1. SiO₂ on (001)-oriented Si, O atom (bonded to 1 B at 1.37 Å and 1 Si at 1.61 Å with an angle of 129°; bonded to the added B; 4.2 Å into the amorphous SiO2 from the interface) at a Si dangling bond (backed by three O) with B in place of the Si (charge 0; 3.3 Å into the amorphous SiO2 from the interface) in a stack: r2SCAN ΔSCF on HSE06 geometries (remark: atoms' shifts narrowly missed their lab check; one small model of the interface) O 1s core-level shift relative to the same atom in the defect-free structure 0.25 eV